Compound  Case  Theory  Remark  −ΔE for the capture of 2 free H atoms, with q = +1 before and after capture [eV]  −ΔE for the capture of 2 free H atoms, with q = 0 before and after capture [eV]
oxygen vacancy complexed with 2 H in the vicinity of the interface of amorphous Al₂O₃ with bixbyite-type In₂O₃(001)  0.1 Å from interface 1 on the amorphous Al₂O₃ side  HSE06  one site in one model; includes a wider rearrangement of the stack; not checked against measurements  1.94  3.31